- ordered PbZr0.75Ti0.25O3 (Cm), (010) facet, top layer half a layer of Pb2Zr2O2, then O, from the bulk band edges: HSE electron affinity 1.47 eV